{"formula": "rutile TiO2", "sg": "P42/mnm", "case": "Mo on Ti's site, charge 0, spin 1, about C2h symmetry, nucleus: Ti with 6 O at 1.93 to 1.98 Å, 3.58 Å from the atom with the most spin, mean of 2 alike", "xc": "PBEsol on HSE06 geometries", "remark": "hardly checked against measurements for such a metal", "isotropic ⁴⁷Ti hyperfine coupling a [MHz]": -1.15, "axial ⁴⁷Ti hyperfine coupling b (A∥ = a + 2b) [MHz]": -0.39}